According to r2SCAN, tetragonal Sr2MgNi4Sn3 [P-4m2, #115] has a density of 6.38 g/cc.
At the r2SCAN+rVV10 level, monoclinic CsAg2LaCl6 [C2/c, #15] shows a Cs 5p orbital occupancy per atom of 6.0, a band center ε_5p − E_VBM of occupied Cs states of -6.98 eV, an Ag 4d orbital occupancy per atom of 9.9, a band center ε_4d − E_VBM of occupied Ag states of -1.88 eV, a La 5d orbital occupancy per atom of 1.5 and a La 4f orbital occupancy per atom of 0.2.